Computed values

When an N dangling bond (backed by two Si) with O in place of the N near the interface of Si2N2O on Si(001) (3.2 Å into the amorphous Si2N2O from interface 2) is calculated with HISS (remark: one site in one model; not checked against measurements), the passivation reaction energy (negative if exothermic) exchanging atoms with O2 molecules and N2 molecules (Fermi level at mid-gap of Si) is -4.84 eV.

We ran r2SCAN+rVV10 on a 5-atom In cluster on monolayer 1T-HfS2 (lowest flat-lying form) and found that its shortest In-In distance within the cluster is 3.65 Å, its shortest distance to a surface S atom is 2.79 Å, its net Bader charge on the cluster is 3.07 e, its net Hirshfeld spin moment on the cluster is 0.0 μB and its adhesion energy against the free cluster frozen in this shape (positive if bound) is 6.81 eV.